Calculated properties

r2SCAN+SOC run on NbWMo4 (100) (space group Cmm2), thickness t = 7.9 Å finished: E_vac − EF = 3.94 eV